First-principles data

Cs7RaHg4Ge4Te16 (F222) by HSEsol => density 6.13 g/cm³, energy above competing phases 37 meV/atom
Nb2CaO4 (Pbcm) by DFT-r2SCAN => density 5.47 g/cm³, energy above competing phases -80 meV/atom, cohesive energy 6.69 eV/atom
Pd3Sr4Ge (Amm2) by DFT-r2SCAN => density 5.44 g/cm³, energy above competing phases 48 meV/atom, cohesive energy 3.53 eV/atom, states at Fermi level 0.53 per eV per atom
Ga4CdAs4S (R3m) by DFT-r2SCAN => density 5.16 g/cm³, energy above competing phases 7 meV/atom, cohesive energy 3.19 eV/atom
RbUCl6 (R-3) by r²SCAN+rVV10 => density 3.82 g/cm³, energy above competing phases -74 meV/atom, cohesive energy 3.99 eV/atom
Tl3F5 (Pnma) by DFT-r2SCAN => density 8.38 g/cm³, energy above competing phases -23 meV/atom, cohesive energy 3.34 eV/atom
Ti3W(PO4)6 (R3) by DFT-r2SCAN => density 3.25 g/cm³, energy above competing phases 2 meV/atom, cohesive energy 5.90 eV/atom
thortveitite (Sc2Si2O7) (C2/m) by DFT-r2SCAN => density 3.39 g/cm³, energy above competing phases -31 meV/atom, cohesive energy 6.81 eV/atom [experiment: density 3.3 g/cm³ (thortveitite)]